First-principles data

At the DFT-r2SCAN level, HfTi [Cmcm] shows a 5d-projected electron count per Hf site in the occupied bands of 3.1, a Hf 5d-band center vs. E_F (occupied states) of -1.70 eV, a 3d-projected electron count per Ti site in the occupied bands of 2.9 and a Ti 3d-band center vs. E_F (occupied states) of -1.32 eV.
At the DFT-r2SCAN level, Hf4PtGa3 [Pmm2] shows a 4p-projected electron count per Ga site in the occupied bands of 2.5 and a Ga 4p-band center vs. E_F (occupied states) of -2.83 eV.
At the DFT-r2SCAN level, PdCo2Ta2 [P4/mbm] shows a 5d-projected electron count per Ta site in the occupied bands of 4.0, a Ta 5d-band center vs. E_F (occupied states) of -3.01 eV, a 3d-projected electron count per Co site in the occupied bands of 7.9, a Co 3d-band center vs. E_F (occupied states) of -2.31 eV, a 4d-projected electron count per Pd site in the occupied bands of 9.2 and a Pd 4d-band center vs. E_F (occupied states) of -3.64 eV.
At the DFT-r2SCAN level, NiFeAs4 [P2/m] shows a 4p-projected electron count per As site in the occupied bands of 3.4 and an As 4p-band center vs. E_F (occupied states) of -3.84 eV.